Calculated properties

Q: What does PBEsol ΔSCF on r²SCAN+rVV10 geometries give for a surface Ru atom (bonded to 8 Ru; level with the surface's top heavy atom; one of 8 alike) of adsorbate-free Ru(10-10)?
A: The core-level Ru 3d5/2 binding energy (from the Fermi level, calibrated to one measured line) is 279.53 eV and the core-level Ru 3d5/2 binding-energy shift (relative to the substrate's own line) is -0.46 eV.

Task: estimate the PBEsol ΔSCF on r²SCAN+rVV10 geometries result for a surface Ru atom (bonded to 6 Al and 4 Ru, and to F of the adsorbate; 0.1 Å above the adsorbate-free surface's top heavy atom; one of 3 alike) beside reacted WF6 (split into F4W (on Al and Ru) and 2 × F (on Al and Ru)) on clean RuAl(110) surface (at a coverage of 1.00/nm²) (remark: its lab check passed, but had no case like this; its calibration, in a metal, may not carry over; other products may be lower).
Answer: core-level Ru 3d5/2 binding energy (from the Fermi level, calibrated to one measured line) 278.65 eV